O interstitial near the amorphous Al₂O₃/amorphous InGa₃Zn₂O₈ interface, 1.6 Å into the amorphous InGa3Zn2O8 from interface 2, bonded to 1 O at charge +2, bonded to 2 Ga + 1 Zn at charge -2 by r2SCAN (remark: one site in one model; the glass itself may hold the carrier; the same calculation in HSE06 missed its lab check) -> transition level above valence band of amorphous InGa3Zn2O8 (+1/0) 0.63 eV